Q: What does DFT (r2SCAN) give for the point defect Cu$_\text{Ti}$ in geikielite (magnesium titanate) (substitution level 1/14)?
A: The lattice parameter along the a axis is 5.049 Å, the lattice parameter c is 13.87 Å, the ⟨d⟩ from the doped site to its 6 NNs is 1.961 Å and the per-atom volume change ΔV/V$_0$ is -0.270 %.

Task: estimate the DFT (r2SCAN) result for Cu substituting for Au (next to 6 Al and 4 Au) in Au3Al2 [Pnma] (1 in 24).
Answer: energy of substitution 0.63 eV

Task: estimate the DFT (r2SCAN) result for a (110) slab of AuCa$_2$Pt [P2$_1$/m] (thickness t = 10.2 Å).
Answer: DOS near E$_F$ (about ±0.2 eV) 0.362 states/eV per atom

Q: What does DFT (r2SCAN) give for the point defect Si$_\text{C}$ (next to 2 Mo, 1 Ti and 3 Zr) in C$_4$MoTiZr$_2$ [P$\bar{1}$] (substitution level 1/16)?
A: The lattice parameter along the a axis is 3.263 Å, the lattice parameter b is 5.595 Å, the lattice parameter c is 5.566 Å, the ⟨d⟩ from the doped site to its 6 NNs is 2.516 Å and the per-atom volume change ΔV/V$_0$ is 3.615 %.

Task: estimate the DFT (r2SCAN) result for the point defect Ga$_\text{Zn}$ (next to 4 Se) in ordered Hg$_{0.5}$Zn$_{0.5}$Se$_{0.5}$Te$_{0.5}$ [P$\bar{4}$m2] (substitution level 1/8).
Answer: lattice parameter along the a axis 4.346 Å, lattice parameter c 12.35 Å, ⟨d⟩ from the doped site to its 4 NNs 2.537 Å and per-atom volume change ΔV/V$_0$ 1.235 %

Q: What does BEEF-vdW give for a (100) slab of AlV$_5$ [Cmmm] (thickness t = 6.4 Å)?
A: The DOS near E$_F$ (about ±0.2 eV) is 1.285 states/eV per atom.

Q: What does WC give for Au$_3$Hg$_4$Mg$_2$ [C2/m]?
A: The calculated band gap is 0.00 eV.

Task: estimate the rev-vdW-DF2 result for ordered WSSe$_{0.5}$Te$_{0.5}$ [Cm].
Answer: calculated band gap 0.77 eV